Computed values

crystal	symmetry	case	measured	theory	result
Mg2CdPb	F-43m	-	-	PET-OMat-S (machine-learned potential)	lowest optical-branch frequency at the BZ center (negative for an imaginary mode) 70.52 cm^-1
cubic lead fluoride	-	shear strain of +3% between the [110] and [001] directions	unstrained PbF2 (CaF2 type, Fm-3m): refractive index 1.767 (at 589 nm); unstrained PbF2 (fluorite, Fm-3m): electronic permittivity 2.9 (approximate value)	PBE	lowest optical-branch frequency at the BZ center (negative for an imaginary mode) 86.62 cm^-1; average high-frequency dielectric constant 3.292; n_avg (long-wavelength limit, mean over directions) 1.814
CdSnAsBi	R3m	-	-	PET-OMAD-S (machine-learned potential)	lowest optical-branch frequency at the BZ center (negative for an imaginary mode) 30.67 cm^-1
rhombohedral LaRbS2	R-3m, no. 166	biaxial ε_∥ = +1%, (0001) plane	-	PBE	lowest optical-branch frequency at the BZ center (negative for an imaginary mode) 62.68 cm^-1
trigonal NbWS2Se2	P3m1, no. 156	-	-	GFN1-xTB (tight binding)	lowest optical-branch frequency at the BZ center (negative for an imaginary mode) 15.46 cm^-1
Cu2FCl	P4/mmm	-	-	PBEsol	lowest optical-branch frequency at the BZ center (negative for an imaginary mode) -93.72 cm^-1
CuPt-ordered Ga0.5Al0.5As	-	ε_[0001] = -1.5%, uniaxial	-	GFN1-xTB (tight binding)	lowest optical-branch frequency at the BZ center (negative for an imaginary mode) 41.85 cm^-1
Ge3Si	C2/m	+1.6% biaxial strain in the (100) plane	-	r2SCAN	lowest optical-branch frequency at the BZ center (negative for an imaginary mode) 94.77 cm^-1
trigonal ordered ZnS0.5Se0.5	P3m1, no. 156	biaxial ε_∥ = +3%, (0001) plane	-	PBEsol	lowest optical-branch frequency at the BZ center (negative for an imaginary mode) 63.07 cm^-1; average high-frequency dielectric constant 6.678
zinc-blende Si0.5Ge0.5	-	biaxial ε_∥ = -2.25%, (001) plane	-	Tersoff (force field)	lowest optical-branch frequency at the BZ center (negative for an imaginary mode) 447.8 cm^-1
BiInBr6	-	sheet, +2.4% biaxial strain in its plane	-	PBEsol	lowest optical-branch frequency at the BZ center (negative for an imaginary mode) 27.76 cm^-1
trigonal AlScCu2O4	P-3m1, no. 164	-	-	r2SCAN	lowest optical-branch frequency at the BZ center (negative for an imaginary mode) 62.06 cm^-1
trigonal lanthanum oxide	P-3m1, no. 164	biaxial ε_∥ = +2.4%, (10-10) plane	-	PET-MAD-S 1.6 (machine-learned potential)	lowest optical-branch frequency at the BZ center (negative for an imaginary mode) 89.71 cm^-1
tetragonal ordered Ge0.9Si0.1	I-4m2, no. 119	shear strain of +1.2% between the [001] and [100] directions	-	GFN1-xTB (tight binding)	lowest optical-branch frequency at the BZ center (negative for an imaginary mode) 50.07 cm^-1
trigonal Al2InNP2	P3m1, no. 156	at the lattice parameters of GaAl2NP2	-	PBE	lowest optical-branch frequency at the BZ center (negative for an imaginary mode) 32.95 cm^-1
tetragonal MoW2HfN2	P4mm, no. 99	-	-	SevenNet-0 (machine-learned potential)	lowest optical-branch frequency at the BZ center (negative for an imaginary mode) 78.69 cm^-1
NiAs-type manganese selenide	-	-	-	PBE+U	lowest optical-branch frequency at the BZ center (negative for an imaginary mode) 93.02 cm^-1
rhombohedral Si7C3	R3m, no. 160	-	-	BLYP	lowest optical-branch frequency at the BZ center (negative for an imaginary mode) 103.6 cm^-1
orthorhombic ordered Mg0.25Zn0.75O	Pmm2, no. 25	biaxial ε_∥ = -3%, (001) plane	-	PET-OMat-S (machine-learned potential)	lowest optical-branch frequency at the BZ center (negative for an imaginary mode) 87.53 cm^-1
Mg2SSe	P-4m2	-	-	MACE-MPA-0 (machine-learned potential)	lowest optical-branch frequency at the BZ center (negative for an imaginary mode) 102.4 cm^-1
YAg2	I4/mmm	on the lattice of ScAg2	-	PET-OMAD-S (machine-learned potential)	lowest optical-branch frequency at the BZ center (negative for an imaginary mode) 148.4 cm^-1
fluorite calcium fluoride	-	ε = +1% along [001], all other strain components zero	-	PBE	lowest optical-branch frequency at the BZ center (negative for an imaginary mode) 227.1 cm^-1
1T-hafnium diselenide	P-3m1, no. 164	shear strain of +1.5% between the [11-20] and [0001] directions	-	PET-MAD-S 1.6+D3(BJ) (machine-learned potential)	lowest optical-branch frequency at the BZ center (negative for an imaginary mode) 109.9 cm^-1
monoclinic Ti4Zr3N7	C2/m, no. 12	-	-	PBEsol	lowest optical-branch frequency at the BZ center (negative for an imaginary mode) 138.6 cm^-1
tetragonal ordered Hf0.5Zr0.5O2	I4_1/a, no. 88	biaxial ε_∥ = +1.5%, (001) plane	-	PBEsol	lowest optical-branch frequency at the BZ center (negative for an imaginary mode) 61.09 cm^-1; average high-frequency dielectric constant 5.386; n_avg (long-wavelength limit, mean over directions) 2.321; optical birefringence (extraordinary minus ordinary) -0.152
rhombohedral ordered MgSi0.5Ge0.5O3	R3, no. 146	biaxial ε_∥ = +1.5%, (0001) plane	-	LDA	lowest optical-branch frequency at the BZ center (negative for an imaginary mode) 245.1 cm^-1; average high-frequency dielectric constant 3.405; n_avg (long-wavelength limit, mean over directions) 1.845; optical birefringence (extraordinary minus ordinary) -0.091
monoclinic Ga7As3Sb4	Cm, no. 8	-	-	PET-OMAD-S (machine-learned potential)	lowest optical-branch frequency at the BZ center (negative for an imaginary mode) 46.20 cm^-1
4H-silicon carbide	P6_3mc, no. 186	biaxial ε_∥ = -1.2%, (0001) plane	-	PET-OMAD-S+D3(BJ) (machine-learned potential)	lowest optical-branch frequency at the BZ center (negative for an imaginary mode) 187.2 cm^-1
hexagonal WNbS4	P-6m2, no. 187	biaxial ε_∥ = +3%, (0001) plane	-	GFN1-xTB (tight binding)	lowest optical-branch frequency at the BZ center (negative for an imaginary mode) 12.63 cm^-1
ZB gallium arsenide	-	ε_[001] = -3%, uniaxial	-	WC	lowest optical-branch frequency at the BZ center (negative for an imaginary mode) 267.6 cm^-1
tetragonal SnPbBa2O6	P4/mmm, no. 123	-	-	SevenNet-l3i5 (machine-learned potential)	lowest optical-branch frequency at the BZ center (negative for an imaginary mode) 70.47 cm^-1
chromatite (calcium chromate)	-	-	-	PBEsol	lowest optical-branch frequency at the BZ center (negative for an imaginary mode) 63.44 cm^-1; average high-frequency dielectric constant 3.694; n_avg (long-wavelength limit, mean over directions) 1.922; optical birefringence (extraordinary minus ordinary) 0.117